Computed values

| Formula | System | Theory | Remark | Distance from the projectile to the nearest atom at 1.3 fs [angstrom] | Distance from the projectile to the nearest atom at 16.5 fs [angstrom] | Distance from the projectile to the nearest atom at 30.6 fs [angstrom] | Distance from the projectile to the nearest atom at 44.8 fs [angstrom] | Distance from the projectile to the nearest atom at 59 fs [angstrom] | Distance from the projectile to the nearest atom at 73.7 fs [angstrom] |
|---|---|---|---|---|---|---|---|---|---|
| bare Pt(111) surface | one impact of a neutral 14.3 eV Xe atom, θi = 45° from the normal, impact parameters b1 = 1.37 Å and b2 = 0.74 Å (both top-layer Pt), Ts = 0 K, depth = 0 at the topmost host atom, negative above | r2SCAN molecular dynamics | one trajectory, not a mean | 4.44 | 4.00 | 3.68 | 3.22 | 2.65 | 2.15 |